Experimentally, Ca5Si3 (I4/mcm) has a density of 2.22 g/cm³ (Cr5B3 type, single crystal, X-ray density). Within DFT-r2SCAN, Ca5Si3 (space group I4/mcm) is found to have a density of 2.19 g/cm³, an energy above competing phases of -4 meV/atom, a cohesive energy of 3.62 eV/atom and a states at Fermi level of 0.25 per eV per atom. Within DFT-r2SCAN, Ga2IrSi2 (space group C2/m, No. 12) is found to have a density of 8.13 g/cm³, an energy above competing phases of 115 meV/atom, a cohesive energy of 4.67 eV/atom and a states at Fermi level of 0.19 per eV per atom.